First-principles data

tetragonal TiRuRhZn (No. 99), (110) facet, 4.3 Å film by HSE06 -> E_vac − E_F 4.46 eV
ScPdSi, (11-20)-oriented slab, about 11 Å thick (on the ordered crystal's own axes), with Au for the outermost Pd by HSE06 -> average DOS within approximately ±0.2 eV of the Fermi level 0.391 states/eV per atom
TaMoFe4 (P-3m1) by PET-OMat-S (machine-learned potential) -> bulk elastic modulus 156 GPa
orthorhombic Ta4Nb3VW4Mo4 (No. 38) by PET-MAD-S 1.6 (machine-learned potential) -> G_VRH 65.49 GPa, VRH Young's modulus 174.4 GPa, Γ-point frequency of the computational cell's topmost phonon branch 226.5 1/cm, excess enthalpy over a mechanical mixture of Cmmm TaNbWMo and Cmmm TaVWMo 9.036 meV atom⁻¹, polycrystalline Poisson's ratio ν (Hill average) 0.332, longitudinal wave velocity of the polycrystalline aggregate 4.372 km s⁻¹
K3CrH6 (Fm-3m), (110) surface, 8.9 Å film by r2SCAN+rVV10 (remark: doubtful: it includes the strain energy of another functional's geometry) -> γ_surf 0.50 J/m2
K2Pb2O3 (I213), neutral K vacancy, 28-atom cell by PBEsol (remark: doubtful) -> total spin magnetic moment of the cell 0.456 μB, maximum spin magnetic moment on a single atom 0.039 μB
4H-NbSe2 (P-6m2), Hf substituting for Nb (site 3 of 3), 1 in 12 by r2SCAN+D3(BJ) -> unit cell dimension a 3.476 Å, unit-cell parameter c 25.37 Å, doped-site bond distance d_avg, averaged over the 6 nearest neighbours 2.659 Å, per-atom volume change ΔV/V_0 1.075 %
Ca6AuSb2, (10-10) film, about 14 Å thick (on the ordered crystal's own axes), with Ba for the outermost Ca by r2SCAN-L -> average DOS within approximately ±0.2 eV of the Fermi level 0.547 states/eV per atom
orthorhombic chrome carbide (No. 63), Ti substituting for Cr (site 2 of 2), 1 in 18 by r2SCAN -> unit cell dimension a 2.826 Å, b-axis length 9.229 Å, unit-cell parameter c 6.853 Å, doped-site bond distance d_avg, averaged over the 4 nearest neighbours 2.126 Å, per-atom volume change ΔV/V_0 1.396 %
trigonal GeBiTe3 (No. 162), Sb substituting for Bi, 1 in 6 by rVV10 -> energy of substitution 0.32 eV
tetragonal MnAg3S4 (No. 121), (100) facet, 8.4 Å film by PBEsol+DMFT -> calculated bandgap 0.00 eV
AuZnGe (F-43m), (110) surface, 10.7 Å film by HSE06 -> calculated bandgap 0.00 eV